First-principles data

Crystal  Symmetry  Case  Functional  Remark  Result
pyrochlore lutetium titanate  Fd3̄m  -0.5% (001) biaxial strain  r²SCAN  -  strain energy Es 0.755 meV/atom; average of the two in-plane principal stresses (tension taken as positive) -2.145 GPa
AgCs₂As  Cmcm  (001)-plane biaxial strain: +4.5%, cell clamped out of plane  GGA-PBEsol  -  strain energy Es 16.75 meV/atom; average of the two in-plane principal stresses (tension taken as positive) 1.479 GPa
Pb4SSe2Te  P4/mmm  +1% biaxial strain in the (001) plane, other dimensions held  GFN1-xTB (tight binding)  -  strain energy Es 4.671 meV/atom; average of the two in-plane principal stresses (tension taken as positive) 2.811 GPa
calcium metagermanate perovskite  Pnma  ε = +1% along [001], all other strain components zero  SevenNet-l3i5 (machine-learned potential)  -  strain energy Es 0.974 meV/atom; uniaxial normal stress (compression negative) 2.869 GPa
InSn  P4/mmm  -1% uniaxial strain along [100]  r²SCAN  doubtful: the k-mesh, or the interpolation on it, may be too coarse  strain energy Es 0.691 meV/atom; uniaxial normal stress (compression negative) -0.791 GPa
ordered AlP₀.₅Sb₀.₅  Pmc2₁  -1.2% strain applied along the [001] axis  DFT-LDA  -  strain energy Es 1.400 meV/atom; uniaxial normal stress (compression negative) -1.534 GPa
hexagonal-diamond germanium  P6₃/mmc  +0.8% (0001) biaxial strain  Tersoff (force field)  -  strain energy Es 1.638 meV/atom; average of the two in-plane principal stresses (tension taken as positive) 1.431 GPa
Zn₃VNb₂Ti₆  Cmmm  -1.2% (001) biaxial strain  PET-OMat-S (machine-learned potential)  -  strain energy Es 0.940 meV/atom; average of the two in-plane principal stresses (tension taken as positive) -0.825 GPa
ordered Mg₀.₅Cd₀.₅O  R3̄m  -1% (0001) biaxial strain  MS2  -  strain energy Es 2.086 meV/atom; average of the two in-plane principal stresses (tension taken as positive) -2.861 GPa
strontium zinc oxide  R3̄m  (0001)-plane biaxial strain: +2.4%, cell clamped out of plane  r²SCAN  -  strain energy Es 7.073 meV/atom; average of the two in-plane principal stresses (tension taken as positive) 2.567 GPa
GeBi4Te7  P-3m1  -2% biaxial strain in the (0001) plane  rVV10  -  strain energy Es 5.623 meV/atom; average of the two in-plane principal stresses (tension taken as positive) -1.320 GPa
alpha-PbO2-type germanium dioxide  -  under +1.5% shear between [010] and [100]  PET-MAD-S 1.6 (machine-learned potential)  -  strain energy Es 1.114 meV/atom; τ 2.590 GPa
ordered Mg₀.₂Zn₀.₈Se  I4̄m2  -1.5% (001) biaxial strain  vdW-DF2  -  strain energy Es 2.334 meV/atom; average of the two in-plane principal stresses (tension taken as positive) -0.935 GPa
Zn₂K₃RbAs₂H₂  Pm  -1.2% strain applied along the [001] axis  DFT-LDA  -  strain energy Es 0.242 meV/atom; uniaxial normal stress (compression negative) -0.273 GPa
GeGa2O4  Ama2  +2% biaxial strain in the (010) plane  GGA-PBEsol  -  strain energy Es 4.828 meV/atom; average of the two in-plane principal stresses (tension taken as positive) 2.635 GPa
thortveitite (scandium disilicate)  -  -2.4% (001) biaxial strain  SevenNet-l3i5 (machine-learned potential)  -  strain energy Es 10.00 meV/atom; average of the two in-plane principal stresses (tension taken as positive) -5.737 GPa
Hg₂Cd₄S₄TeSe  P1  +1.5% (001) biaxial strain  DFT-LDA  -  strain energy Es 3.207 meV/atom; average of the two in-plane principal stresses (tension taken as positive) 1.297 GPa
NaBO2  Cmc21  +3% uniaxial strain along [010], other dimensions held  DFT-LDA  doubtful: it relaxed to a cell whose proportions differ from the given one's by over 8%  strain energy Es 5.268 meV/atom; uniaxial normal stress (compression negative) 4.592 GPa
ZnPt₂Sc  I4/mmm  -1.5% strain applied along the [100] axis  MACE-MPA-0 (machine-learned potential)  -  strain energy Es 1.371 meV/atom; uniaxial normal stress (compression negative) -1.800 GPa
TiCs₂Se₃  Cmcm  +2% (010) biaxial strain  SG4  -  strain energy Es 3.044 meV/atom; average of the two in-plane principal stresses (tension taken as positive) 0.753 GPa
AuAgBaF₆  C2  under +2.25% shear between [001] and [010]  GGA-PBEsol  -  strain energy Es 0.095 meV/atom; τ 0.079 GPa
Ga₂InNAs₂  Imm2  under +1.12% shear between [100] and [001]  PET-OMAD-S (machine-learned potential)  -  strain energy Es 0.317 meV/atom; τ 0.498 GPa
ordered Ge₀.₂₅Si₀.₇₅  Cc  -1.5% strain applied along the [100] axis  PET-OMat-S (machine-learned potential)  -  strain energy Es 1.543 meV/atom; uniaxial normal stress (compression negative) -1.755 GPa
skippenite (Bi2Se2Te)  R-3m  -1.5% biaxial strain in the (0001) plane  SCAN+rVV10  -  strain energy Es 3.711 meV/atom; average of the two in-plane principal stresses (tension taken as positive) -1.247 GPa